Formula & Case & Functional & Remark & Isotropic hyperfine interaction constant of the ¹⁷O nucleus [MHz] & Principal ¹⁷O HFCC (smallest in magnitude) [MHz] & Intermediate-magnitude principal value of the ¹⁷O hyperfine tensor [MHz] & Largest-magnitude ¹⁷O A-tensor principal component [MHz] \\
\hline
low-density a-InGaZnO4 model with ρ = 5.53 g·cm⁻³ & O atom (neighbours Zn at 1.87 Å (which has 3 O), Zn at 2.02 Å (4 O), In at 2.13 Å (6 O); 2.38 Å from the defect) with the most spin in its sphere at interstitial H (charge 0; as H on metal; nearest metals Zn at 1.7 Å, Zn at 1.8 Å, Ga at 2.6 Å, Ga at 3.3 Å and Zn at 3.3 Å) & HSE06 on r2SCAN geometries & a learned potential made the glass; this form is never the stable one in HSE06 & -37.0 & 22.0 & 22.0 & -154 \\